Calculated properties

Formula  Symmetry  Case  Method  Remark  Result
CaNi4O8  R-3m  S substituting for O (site 1 of 2), 1 in 16  optPBE-vdW  doubtful: the moment doesn't fit the electron count, so bands are partly filled on this k-mesh  M_tot per cell 3.834 μ_B; largest local magnetic moment (spin contribution) 1.379 μ_B
tetragonal MgAl2O4  I41/amd  point defect Pd_Mg, 1/4 substitution  HLE17  -  M_tot per cell 1.998 μ_B; largest local magnetic moment (spin contribution) 1.231 μ_B
rhombohedral Te4O9  R-3  point defect Ag_Te (6-fold site), 1/8 substitution  SCAN+rVV10  -  M_tot per cell 1 μ_B; largest local magnetic moment (spin contribution) 0.073 μ_B
trigonal Mg2SiO4  P-3m1  point defect Mo_Si, 1/6 substitution  r²SCAN-L  -  M_tot per cell 2 μ_B; largest local magnetic moment (spin contribution) 1.589 μ_B
shandite Co3Sn2Se2  -  point defect Va_Co⁰, 28-atom supercell  HISS  doubtful  M_tot per cell 15 μ_B
tetragonal La2Pd2O5  P42/m  point defect Ag_Pd, 1/8 substitution  r2SCAN meta-GGA  -  M_tot per cell 1 μ_B; largest local magnetic moment (spin contribution) 0.339 μ_B
trigonal GeBi4Se7  P-3m1  point defect Sn_Bi (site 2 of 2), 1/12 substitution  r²SCAN+rVV10  -  M_tot per cell 1 μ_B; largest local magnetic moment (spin contribution) 0.188 μ_B
FeSi-type RuSi  -  point defect Ni_Si, 1/16 substitution  r2SCAN meta-GGA  doubtful: the moment doesn't fit the electron count, so bands are partly filled on this k-mesh  M_tot per cell 1.04 μ_B; largest local magnetic moment (spin contribution) 0.658 μ_B
monoclinic AgNCO  P21/m  point defect Va_C⁰, 32-atom supercell  vdW-DF-cx  -  M_tot per cell 2 μ_B; largest local magnetic moment (spin contribution) 0.781 μ_B
tetragonal LaBiO2Te  I4mm  point defect Ge_Bi, 1/5 substitution  r2SCAN meta-GGA  doubtful: the moment doesn't fit the electron count, so bands are partly filled on this k-mesh  M_tot per cell 0.773 μ_B; largest local magnetic moment (spin contribution) 0.148 μ_B
orthorhombic La3NbO7  Cmcm  point defect Ca_La (4-fold site), with 8.33% calcium  DFT (PBEsol)  doubtful: the moment doesn't fit the electron count, so bands are partly filled on this k-mesh  M_tot per cell 0.743 μ_B; largest local magnetic moment (spin contribution) 0.076 μ_B
orthorhombic MoO3  Pnna  point defect N_O (next to 1 Mo), 1/24 substitution  DFT-LDA  -  M_tot per cell 1 μ_B; largest local magnetic moment (spin contribution) 0.584 μ_B